First-principles data

Compound	Space group	Method	Remark	net spin moment [μB/atom]
O3 Se1 Sr1	Pnma	PBE	-	0.00
Ca1 Cu2 Ga1	R-3m	PBEsol	-	0.00
Cu2 I4 Zn1	P-42m	r2SCAN+rVV10	-	0.00
Cl3 Cu1 Na1	Pnma	r2SCAN	-	0.00
Ag2AuIn5Bi	P3m1	r2SCAN	-	0.00
Lu1 O6 W1 Y1	P-1	r2SCAN	-	0.00
BaCoF4	I-42m	r2SCAN	-	0.00
F12 Fe3 Li2 Ni1	P321	r2SCAN+U	the magnetic order is undecided	0.22
Cl6 K1 Mn4 P1	F-43m	r2SCAN+U	-	0.00
La3 N6 Ti2	I4/mmm	PBE	-	0.00
Cl1 In1	P4/nmm	r2SCAN+rVV10	-	0.00
Ca5 Hg3	I4/mcm	PBE	-	0.00
Lu2CI2	R-3m	r2SCAN+rVV10	-	0.00
Fe9 Si2 Ti7	R-3m	r2SCAN	-	0.64
Ca1 Mg2	P63/mmc	PBE	-	0.00
Li2ZnSiO4	I-4	r2SCAN	-	0.00
Cl2 Co1	P42/nmc	r2SCAN+U+rVV10	-	0.00
Fe2 Na1 O6 Y1	Pmn21	r2SCAN+U	-	0.80
hexagonal BaVSe3	-	PBE	-	0.19
Cu3 P2 Rb3	R-3m	r2SCAN	-	0.00
MgCd2Tl	I4/mmm	r2SCAN	-	0.00
Bi2 O9 Sr6	P2	r2SCAN	-	0.00
Np1 Tc2	I41/amd	r2SCAN	the magnetic order is undecided	0.98
Cs1 O6 Os1 Te1	Imma	r2SCAN+rVV10	-	0.00
Cl3 Ti1	R-3c	rev-vdW-DF2	-	0.25
Ge4 Na3 Rh4	I-43m	r2SCAN	-	0.00
Cl4 Na1 Tb1	P-1	vdW-DF-cx	4f moments left out	0.00
Ba2 Hf1 O6 Re1	P4/mmm	HSE06	-	0.00
Cs5 In1 Te4	I-4	r2SCAN+rVV10	-	0.00
Cl1 Lu1 O1	P4/nmm	HSE06+D3	-	0.00
Ca6 Ir2 Y1	C2/c	r2SCAN	-	0.00
In1 Ni2 Sb1 Ti2	P-4m2	PBE	-	0.00